HSE06 hybrid DFT predicts that Ca<sub>2</sub>Zn<sub>3</sub>Ge (Pmc2<sub>1</sub>) has a theoretical bandgap energy of 0.00 eV.
optB88-vdW gives IrSnTe<sub>4</sub> (C2/m) (remark: doubtful: it includes the strain energy of another functional's geometry) a formation energy of -0.09 eV atom⁻¹.
GGA-PBEsol gives a tantalum atom occupying a bismuth lattice site in α-Bi<sub>2</sub>Te<sub>3</sub> (1 in 14) (remark: doubtful: it includes the strain energy of another functional's geometry) a ΔE<sub>sub</sub> of 0.86 eV.
GGA-PBEsol gives NbCo (10-10) (P6<sub>3</sub>/mmc) (4.3 Å film) a magnetic moment of 0.49 μB per atom.